DFT results

[PBEsol] Sn_4 on Ru(0001) with 1 ML of H in fcc hollows, most stable structure located, not reacted with the substrate (remark: the same calculation in r2SCAN+rVV10 missed its lab check): E_2 + E_2 − EN (adsorbed clusters, N the total number of atoms) = 0.11 eV
[r²SCAN+rVV10] Cu_4/Ge(100)-p(2×2), clean, asymmetric dimers, most stable structure located, not reacted with the substrate (remark: this method missed its lab check; includes a change of depth between the clusters): E_2 + E_2 − EN (adsorbed clusters, N the total number of atoms) = -0.20 eV